First-principles data

amorphous SiO2 with 4.1 OH per nm², reaction (O)2Hf(NEtMe)2* + H2O → (O)2Hf(NEtMe)(OH)* + HNEtMe (co-reactant's ligand exchange; following O-H* + Hf(NEtMe)4 → O-Hf(NEtMe)3* + HNEtMe and then O-H* + O-Hf(NEtMe)3* → (O)2Hf(NEtMe)2* + HNEtMe; the grafted Hf is bonded to two O of the surface), 1.45 nm² cell; RPBE//r²SCAN+rVV10 (remark: not checked against measurements; one patch of a glass that a learned potential made; the reference surface relaxed to a lower form); E<sub>ads</sub> before reaction (negative = bound): -0.18 eV; reaction energy with both reactants and products at infinite separation: -0.84 eV; reaction energy at the most stable site found, from separated reactants to separated products: -0.79 eV; reaction energy from separated reactants to adsorbed products, before desorption: -0.60 eV; E<sub>des</sub> of the gaseous product: -0.25 eV
amorphous-phase InGaZnO<sub>4</sub>, O atom (bonded to 3 In and 1 Ga; 3.36 Å from the defect) at an O vacancy (charge +2; the missing O was bonded to 1 In, 1 Ga and 1 Zn; nearest metals In at 2.1 Å, Ga at 2.3 Å, Zn at 2.4 Å, In at 3.0 Å and In at 3.4 Å); HSE06 on r²SCAN geometries (remark: such values missed their lab check; a learned potential made the glass; the sign means little, as η is near 1); C_Q(¹⁷O): 3.71 MHz
amorphous HfO2 with 6.7 OH per nm², (cyclopentadienyl)tris(dimethylamido)hafnium adsorbed on a full inhibitor layer of butylamine (bound by BuNH2 + OH* → C4H10N* + H2O; 4.2 per nm²), less one molecule per cell,, 1.19 nm² cell; ωB97M-V//r²SCAN+rVV10 (remark: not checked against measurements; one patch of a glass that a learned potential made); molecular E<sub>ads</sub>, negative for exothermic adsorption: -0.94 eV
clean Mo(110), HfCl4 adsorbed on a full inhibitor layer of butanal (bound by butanal → C4H7O* + ½ H2; 5.9 per nm²), less one molecule per cell,, cell footprint 1.54 nm²; transition-state theory on optB88-vdW//r²SCAN+rVV10 (remark: not checked against measurements; the adsorbed precursor has a lower state, perhaps behind a barrier; with estimated vibrations); log10 of the molecular desorption rate constant in s⁻¹ at 150 °C: 11.2; log10 of the molecular desorption rate constant in s⁻¹ at 250 °C: 12.2; log10 of the molecular desorption rate constant in s⁻¹ at 350 °C: 12.9
clean Ru(0001), Cl atom (bonded to 3 Ru of the surface; one of 3 alike) of reacted MoOCl4 (split into ClMoO (on Ru) and 3 × Cl (on Ru)), adsorbate coverage of 0.99 per nm²; r²SCAN ΔSCF on r²SCAN+rVV10 geometries (remark: its lab check passed, but had no case like this; other products may be lower); binding energy of the Cl 2p3/2 photoemission line (zero at the Fermi level, calibrated using one measured line): 198.83 eV
cleavage of the Si–Si bond in the Si cluster model Si(OH)F<sub>2</sub>-SiH<sub>3</sub> by aqueous HF<sub>2</sub>⁻, associative attack at 1 molar etchant, with 3 more water molecules included explicitly; DLPNO-CCSD(T)/CBS//B3LYP-D4 plus ωB97M-V/SMD solvation (remark: this method missed its lab check; in ωB97M-V/SMD it lies below a neighboring minimum, so is no barrier from that side); TS4 Gibbs energy ΔG referenced to the separate reactants at 25 °C (transfer of hydrogen): 34.2 kJ mol⁻¹; Gibbs free energy change from the isolated reactants to the fifth transition state, which involves 2 hydrogen transfers, at 25 °C: 32.6 kJ mol⁻¹
diamond cubic Si [Fd-3m], Tl on Si's site, charge 0, spin 1/2, about C3v symmetry, nucleus: Si with 4 Si at 2.33 to 2.36 Å, 2.33 Å from the atom with the most spin, mean of 3 alike; DFT-HSE06 (remark: probably depends on the cell's size; the isotropic part lacks core polarization); ²⁹Si isotropic hyperfine coupling constant: 4.71 MHz; ²⁹Si dipolar hyperfine coupling T (A∥ = a<sub>iso</sub> + 2T): -2.66 MHz
β-Si<sub>3</sub>N<sub>4</sub>(0001) slab carrying 6.0 OH and 6.0 NH surface groups per nm², reaction Ru(tmm)(CO)3 → Ru(tmm)(CO)2* + CO (Ru(tmm)(CO)3 = tricarbonyl(trimethylenemethane)ruthenium) at a full inhibitor layer of bis(dimethylamino)dimethylsilane (bound by SiMe2(NMe2)2 + H* → SiC4H12N* + C2H7N; 2.0 per nm²), less one molecule per cell,, 1.50 nm² periodic slab, gas held at 10 Pa; transition-state theory on optB88-vdW//r²SCAN+rVV10 (remark: not checked against measurements; the reference layer relaxed to a lower form; the slab has a lower form; with estimated vibrations); Arrhenius activation energy of the surface reaction starting from the adsorbed state at 250 °C: 1.58 eV; log10 of the rate constant from the adsorbed state in s⁻¹ at 250 °C: -1.5; log10 of the back-reaction rate constant in s⁻¹ at 250 °C: 10.9; log10 of the reactive sticking coefficient at 250 °C: -11.3
5-layer stack of GaSe in AbbA CaaC AbbA CaaC AbbA stacking, registry given bottom first, anions in caps; rev-vdW-DF2 (remark: not checked against measurements); out-of-plane distance between the interfacial atomic planes of layers 1 and 2 from the bottom: 3.220 Å; out-of-plane distance between the interfacial atomic planes of layers 2 and 3 from the bottom: 3.213 Å; out-of-plane distance between the interfacial atomic planes of layers 3 and 4 from the bottom: 3.213 Å; out-of-plane distance between the interfacial atomic planes of layers 4 and 5 from the bottom: 3.220 Å